Bi3FeRh4La2 (#115) by AM05 (remark: not the ground state; doubtful: it includes the strain energy of another functional's geometry) → heat of formation -0.38 eV atom⁻¹
AuAg4 (I4/mmm) by vdW-DF-C09 (remark: doubtful: it includes the strain energy of another functional's geometry) → heat of formation -0.02 eV atom⁻¹
SnCrMn2S6 (#146) by DFT-r2SCAN → heat of formation -0.82 eV atom⁻¹
Y6ScAlN8 (P2/m) by WC (remark: doubtful: it includes the strain energy of another functional's geometry) → heat of formation -1.96 eV atom⁻¹
Pb4CdSe5 (#139) by DFT-PBEsol → heat of formation -0.51 eV atom⁻¹
Mo2TaS6 (C2/m) by r²SCAN+rVV10 → heat of formation -1.03 eV atom⁻¹
Co2HfGe2 (I4/mmm) by DFT (LDA) (remark: doubtful: it includes the strain energy of another functional's geometry) → heat of formation -0.47 eV atom⁻¹
Mo3NbSe5Te3 (#156) by DFT-PBEsol (remark: doubtful: it includes the strain energy of another functional's geometry) → heat of formation -0.50 eV atom⁻¹
AgNiZrSi2 (#119) by AM05 → heat of formation -0.52 eV atom⁻¹
ScBa2S4 (#139) by DFT-r2SCAN → heat of formation -2.10 eV atom⁻¹
ZrCrIr6 (P4/mmm) by DFT-HSE06 (remark: doubtful) → heat of formation -0.49 eV atom⁻¹
AsInS2 (#160) by DFT-PBEsol → heat of formation -0.18 eV atom⁻¹
C36H30O6 (#2) by DFT-PBEsol (remark: doubtful: it includes the strain energy of another functional's geometry) → heat of formation -0.10 eV atom⁻¹
Nb2WTaSi4As4 (#107) by PET-OMat-S (machine-learned potential) → heat of formation -0.44 eV atom⁻¹
Ru4OsCrTa6 (#71) by DFT-PBEsol → heat of formation -0.28 eV atom⁻¹
EuSe2 (#71) by OFR2 (remark: doubtful: it includes the strain energy of another functional's geometry) → heat of formation -1.45 eV atom⁻¹
NiTa3Ge2Si2 (#25) by r²SCAN-L (remark: doubtful: it includes the strain energy of another functional's geometry) → heat of formation -0.08 eV atom⁻¹
AsCl5 (#194) by rev-vdW-DF2 → heat of formation -0.57 eV atom⁻¹
NiW7 (#139) by MACE-MPA-0 (machine-learned potential) → heat of formation 0.13 eV atom⁻¹
MgTlSbBr6 (#149) by DFT-HSE06 → heat of formation -1.10 eV atom⁻¹
NiRuF6 (#148) by DFT-PBEsol → heat of formation -1.68 eV atom⁻¹
Rh2MgCa2 (#71) by BEEF-vdW → heat of formation -0.45 eV atom⁻¹
GaAgAu4 (#65) by DFT-PBEsol → heat of formation -0.08 eV atom⁻¹
CI3F3Si (#12) by SCAN+rVV10 (remark: doubtful: it includes the strain energy of another functional's geometry) → heat of formation -1.18 eV atom⁻¹